## diamond cubic Si [Fd-3m], pair made of a substitutional Al atom and Cr at an interstitial site (Al_Si–Cr_i), charge 0, spin 5/2, about C3v symmetry, nucleus: Si with 3 Si at 2.34 to 2.39 Å, 1 Al at 2.48 Å and 1 Cr at 2.73 Å, 2.73 Å from the atom with the most spin, mean of 3 alike
DD-PBE0 on HSE06 geometries results
remark: the isotropic part lacks core polarization
isotropic ²⁹Si hyperfine coupling a: 1.36 MHz
axial ²⁹Si hyperfine coupling b (A∥ = a + 2b): -1.74 MHz

## alpha-quartz SiO2, native Si interstitial (Si_i), charge +3, spin 1/2, about C1 symmetry, nucleus: Si with 4 O at 1.58 to 1.79 Å, part of the defect, 3.64 Å from the atom with the most spin
HSE06 hybrid DFT results
remark: this charge is never the stable one; the isotropic part lacks core polarization
isotropic ²⁹Si hyperfine coupling a: -8.74 MHz
axial ²⁹Si hyperfine coupling b (A∥ = a + 2b): -1.16 MHz

## 4H-SiC, pair made of a P substitutional on C and H at an interstitial site (P_C–H_i), 4H polytype, charge +1, spin 1/2, on the hexagonal site of C, about Cs symmetry, nucleus: Si with 4 C at 1.87 to 1.89 Å, 4.08 Å from the atom with the most spin, mean of 2 alike
HSE06 hybrid DFT results
remark: this charge is never the stable one; the isotropic part lacks core polarization
isotropic ²⁹Si hyperfine coupling a: -15.5 MHz
axial ²⁹Si hyperfine coupling b (A∥ = a + 2b): -1.66 MHz

## Si2N2O [Cmc21], vacancy of N, charge +2, spin 1/2, about C1 symmetry, nucleus: Si with 1 O at 1.59 Å and 2 N at 1.68 to 1.69 Å, 3.09 Å from the atom with the most spin
r2SCAN on HSE06 geometries results
remark: this charge is never the stable one; the isotropic part lacks core polarization
isotropic ²⁹Si hyperfine coupling a: -158 MHz
axial ²⁹Si hyperfine coupling b (A∥ = a + 2b): -19.5 MHz

## beta-Si3N4 [P63/m], Ga on Si's site, charge 0, spin 1/2, about Cs symmetry, nucleus: Si with 4 N at 1.69 to 1.75 Å, 4.45 Å from the atom with the most spin, mean of 2 alike
PBEsol on HSE06 geometries results
remark: the isotropic part lacks core polarization
isotropic ²⁹Si hyperfine coupling a: 1.54 MHz
axial ²⁹Si hyperfine coupling b (A∥ = a + 2b): -0.10 MHz